Computed values

DD-RSH-CAM run on C3Ca3Cl2 (space group C2/m) finished: calculated excess of the least direct gap over the band gap by DD-RSH-CAM = 0.30 eV
r²SCAN+rVV10 run on IrRh2Zn5 (space group Pnma) finished: net moment = 0.00 μB per atom
r²SCANh run on LuO8RbW2 (space group Pbcn) finished: net moment = 0.00 μB per atom
r²SCAN run on N11Pa4Ta4 (space group Pm) finished: net moment = 0.00 μB per atom